First-principles data

substrate-free HfO2 film with a thickness of 3 cation layers, cut parallel to the (111) plane of the polar Pca21 crystal, polar along c, added OH⁻/H⁺ ion pairs at 1 per 45 Å² cell, anion on the positive face and cation on the negative
functional: r²SCAN+rVV10
remark: not checked against measurements
mean bond length of OH bound to 2 cations (at the polarization's negative face): 2.19 Å
mean Bader charge of OH bound to 2 cations (at the polarization's negative face): -0.70 e

bcc Mo(110) / 3.1 O atoms per nm² / hcp Ru(0001) junction, lower crystal first, 14:15 ratio of surface cells, max. strain 1.4%, 11° between close-packed directions of adjacent crystals
functional: r²SCAN
remark: an idealized interface
net Bader charge per area of the O: -3.7 e/nm²

MoHO2Br on the (110) surface of molybdenum
functional: rev-vdW-DF2
remark: some starts fell apart, so it may be short-lived
net Bader charge on the adsorbate: -2.21 e
work function change on adsorption (one adsorbate per 1.12 nm²): -0.31 eV
highest harmonic wavenumber of the adsorbate: 1393 cm-1

gaseous CoH(chd), name: (1,3-cyclohexadiene)hydridocobalt
functional: ωB97M-V without VV10//ωB97X-D3(BJ)
remark: not checked against measurements
mean static electronic polarizability: 14.8 Å³

the reaction NH3* + Cl* → NH2* + HCl* on Ni/Si-terminated NiSi(010) (axes b < a < c)
functional: r²SCAN+rVV10//rev-vdW-DF2
remark: not checked against measurements
reaction energy (each species adsorbed separately): 1.42 eV

cubic Ta (tantalum metal) [#229], phosphorus replacing tantalum at the pure edge (1/2)⟨111⟩ dislocation, dislocation with b = 1/2⟨111⟩ lying along ⟨112⟩ in the (110) slip plane, defect–image distance 8.0 Å along the line
functional: RPBE on PBEsol geometries
remark: the same calculation in r2SCAN missed its lab check
binding energy to the dislocation (positive if they attract): 1.40 eV

alpha-Al2O3 [R-3c], Ag migration by the interstitial mechanism, path: the lowest for long-range travel, charge +2
functional: r²SCAN
remark: a rival form or path lies close; the supercell may bias an open shell's anisotropy; not checked against measurements
lowest principal value of the saddle's elastic dipole less the ground state's orientation average (positive if it expands the crystal): -1.1 eV
middle principal value of the saddle's elastic dipole less the ground state's orientation average (positive if it expands the crystal): 4.1 eV
highest principal value of the saddle's elastic dipole less the ground state's orientation average (positive if it expands the crystal): 19.7 eV

IrSi thermal ALD (substrate: Si-terminated IrSi(011), axes: b < a < c, first pulse: Ir(Me-amd)(CO)2, second pulse: Si3H8), doses: 10 Pa for 2 s then 100 Pa for 10 s, with 5 s purges, Me-amd: N,N'-dimethylacetamidinate
functional: a mean-field microkinetic model on RPBE//rev-vdW-DF2 (worse than guessing on published processes)
remark: this model missed its lab check; growth from the precursor alone may be false; the precursor already loosens a ligand as it lands; the model has no sink for the precursor's carbon, so any that stays limits growth; no growth of IrSi, with solid C favoured; that may be false, as this functional puts deposition too far uphill
net Ir growth per cycle (200 °C): 0.00 atoms/nm²
net Si growth per cycle (200 °C): 0.00 atoms/nm²

Mo(110) (bare) against a-Si3N4 terminated by NH2 at 4.3 per nm² and NH at 4.3 per nm², initial uptake of MoCl5 after the inhibitor 1,3-dimethylimidazol-2-ylidene (100 Pa; a layer with a one-molecule gap in each cell wherever it stays), at 10 Pa precursor
functional: transition-state theory on r²SCAN+rVV10 (no better than guessing on published processes)
remark: this method missed its lab check on sticking probabilities; first steps on ideal surfaces, not a film's selectivity; one patch of a glass that a learned potential made; the slab has a lower form; this approach missed its lab check on selectivity; uptake on Mo(110) may be too high; uptake on Si3N4 may be too high
log10 of the uptake rate on Mo(110) over that on Si3N4 (250 °C): 0.0
log10 of the uptake rate on Mo(110) over that on Si3N4 (400 °C): 0.1
log10 of the uptake rate on Mo(110) over that on Si3N4 (550 °C): 0.5

one O2 molecule on free-standing nanoporous monolayer h-BN (one six-atom ring removed, 6 rim atoms each terminated by one H), dissociated and chemisorbed
functional: r²SCAN+rVV10
remark: bonds of the sheet break open; the molecule pulls one of the sheet's atoms from its place; one such state, which may not be the lowest
distance of its centre of mass from the sheet's mid-plane: 0.00 Å
lateral distance of its centre of mass from the defect's centre: 0.89 Å
Bader charge of the molecule's atoms together: -2.87 e
shortest distance from the molecule's O to the sheet's B: 1.38 Å
shortest distance from the molecule's O to the sheet's H: 0.97 Å
O-O distance between the molecule's formerly bonded atoms: 3.643 Å

pristine iridium (111) substrate, Cl atom (bonded to 3 Ir of the surface; one of 2 alike) of the adsorbed product of the step MoO2Cl* → MoO2* + Cl* (earlier: MoO2Cl2 dissociates at its bond to Cl), at a coverage of 0.98/nm²
functional: r²SCAN on r²SCAN+rVV10 geometries
remark: the product may have lower forms
Bader charge of Cl (ground state): -0.34 e
Bader charge of Cl (with the core hole, counting its charge): 0.02 e
adsorbate's gain of Bader electrons with the core hole (which overstates the charge transfer): 0.68

homogeneous gas-phase protolytic reaction between TiCl4 and HI producing TiCl3I and HCl
functional: PW6B95-D3(BJ)//ωB97X-D3(BJ)
remark: the same calculation in ωB97M-V missed its lab check on activation energies
activation enthalpy at 298 K (from separated reactants, singlet path): 58.5 kJ/mol

single N-for-O substitution in an amorphous oxide with cation composition In:Ga:Zn = 2:1:3, parent site O, CN = 3: Zn 1.89 Å, In 2.05 Å, In 2.12 Å, Fermi level: CBM, references: ½N2, ½O2
functional: HISS
remark: a learned potential made the glass; not checked against measurements, and a related check on crystals missed; one site in one model
formation energy (charge +1): 5.66 eV
formation energy (charge -1): 4.58 eV

4H-silicon carbide, Na on the C site (Na_C), 4H polytype, hexagonal C site, charge state +3, Na relaxed off-center, resembling a vacancy-interstitial pair, free-carrier scattering neglected, defect concentration 1×10²⁰ cm⁻³, directionally averaged
functional: HSE06 (partly with r²SCAN force constants) + T-matrix and Boltzmann transport
remark: the same calculation in r2SCAN missed its lab check on dopants that give free carriers; the defect's scattering is probably a little low; from a small supercell, whose images affect the defect strongly
lattice thermal conductivity at 300 K (free paths limited by boundaries to 20 nm): 23.0 W/(m K)
lattice thermal conductivity at 300 K (free paths limited by boundaries to 100 nm): 45.1 W/(m K)
lattice thermal conductivity at 300 K (free paths limited by boundaries to 1000 nm): 69.7 W/(m K)

dissociation of In(O)H into InO and H in the gas phase
functional: r²SCAN-D4//ωB97X-D3(BJ)
remark: not checked against measurements
bond dissociation energy at 0 K: 2.53 eV

gas-phase dissociative ionization e⁻ + GeCl3(NHtBu) → GeCl3 + NHtBu⁺ (rearranged) + 2 e⁻
functional: PBE0-D3(BJ)//ωB97X-D3(BJ)
remark: not checked against measurements
thermochemical threshold energy at 0 K: 8.17 eV